Task: estimate the r²SCAN result for LiMg2PS (R3m).
Answer: average volume per atom 20.3 Å³/atom

Task: estimate the r2SCAN+rVV10 result for Cl$_{3}$CsHg (C2/c, No. 15).
Answer: net magnetic moment μ 0.00 Bohr magnetons per atom

Q: What does HSE06 give for Rb4Fe3Cl12 (I4/mmm)?
A: The formation energy from the elements is -1.59 eV/atom.

Q: What does r2SCAN+rVV10 give for cesium hexafluorovanadate(V) (CsVF$_{6}$) (F$\bar{4}$3m, No. 216)?
A: The formation energy from the elements is -3.09 eV/atom.

Q: What does r2SCAN+rVV10 give for NiMnSe3 (P-3m1)?
A: The formation energy from the elements is -0.50 eV/atom.

Task: estimate the r2SCAN+U result for F$_{4}$NiPd (I4$_{1}$md, No. 109).
Answer: average volume per atom 12.6 Å³/atom

Q: What does r²SCAN give for kesterite copper manganese tin selenide?
A: The crystallographic density D$_{x}$ is 5.40 g cm⁻³, the energy relative to the most stable decomposition products is 10 meV/atom and the cohesive energy is 3.54 eV/atom.
In experiments on Cu2MnSnSe4 (tetragonal, I-42m), the density is 5.43 g/cm³ (X-ray density).

Q: What does r²SCAN give for Mn4FeSb5 (C2/c)?
A: The average volume per atom is 21.0 Å³/atom.

Q: What does r²SCAN give for HfNi$_{2}$Zr (Pmma, No. 51)?
A: The incompressibility is 155 GPa.

Task: estimate the r²SCAN result for Al$_{3}$AuTh$_{2}$ (P6/mmm, No. 191).
Answer: net magnetic moment μ 0.00 Bohr magnetons per atom

Q: What does r²SCAN give for C$_{2}$Re$_{2}$Si (I4/mmm, No. 139)?
A: The average volume per atom is 10.7 Å³/atom.

Q: What does PBEsol+DMFT at 600 K with a fixed double counting, paramagnetic give for CaFe$_{2}$Se$_{4}$ (I422, No. 97) (double counting: fixed, kelvin: 600)?
A: The maximum persistent local moment μ$_{loc}$ (one Cartesian component, paramagnetic DMFT) is 2.5 Bohr magnetons and the largest unscreened (instantaneous) local moment along one axis within DMFT is 2.80 Bohr magnetons.